DFT results

Q: What does a photodiode's simulation (drift-diffusion from r2SCAN+rVV10 and HSE06, with an input set by hand) give for As$_2$GeMg (I-42d) (wavelength: 670, thickness: 2500, diameter: 30, bias: 5, gap: HSE06, bands: semilocal, hole mobility: 130) (remark: with an input set by hand)?
A: The photodiode 3 dB bandwidth is 23.85 GHz, the photodiode quantum efficiency (QE) at 670 nm is 100 %, the product of 3 dB bandwidth and QE is 23.75 GHz and the saturation photocurrent density is 3137.0 A/cm².

Experimentally, Lu2O3 (cubic, Ia-3) has a formation enthalpy of -1878.2 kJ/mol (298 K).
Q: What does PBE0 give for Lu$_2$O$_3$ (Amm2)?
A: The formation energy is -3.56 eV/atom.

Q: What does DFT (r2SCAN) give for Sc3NbB6 (Amm2)?
A: The mean atomic volume is 10.9 Å^3/atom.

Task: estimate the Boltzmann equation in r2SCAN+U result for O$_{11}$Ti$_4$V$_2$ (P-1) (temperature: 300) (remark: without scattering by spins).
Answer: r2SCAN+U direction-averaged lattice thermal conductivity κ$_L$ at 300 K 4.23 W m⁻¹ K⁻¹, lattice thermal conductivity along the least conductive direction at 300 K (BTE, r2SCAN+U) 3.76 W m⁻¹ K⁻¹ and κ$_L$,max/κ$_L$,min at 300 K from the r²SCAN+U phonon BTE 1.31

Q: What does AMSET (on HSE06's bands) give for As$_2$Ga$_2$Si$_2$Sr (R-3m) (wavelength: 850, thickness: 1000, diameter: 20, bias: 1, gap: HSE06, bands: hse06)?
A: The μ$_e$ in the photodiode is 233.8 cm²/Vs and the μ$_p$ in the photodiode is 739.1 cm²/Vs.

Task: estimate the DFT (r2SCAN) result for Cr$_2$GdO$_6$Sb (010) (Pc).
Answer: ionization energy 5.22 eV

Task: estimate the DFT (r2SCAN) result for Ge$_3$SiSn$_8$ (P-4).
Answer: mean atomic volume 31.6 Å^3/atom

Q: What does DFT (r2SCAN) give for MgMoN$_4$W (R3m)?
A: The volumetric mass density is 8.91 g/cc, the formation energy with respect to competing phases is 31 meV/atom and the E$_{coh}$ is 5.70 eV/atom.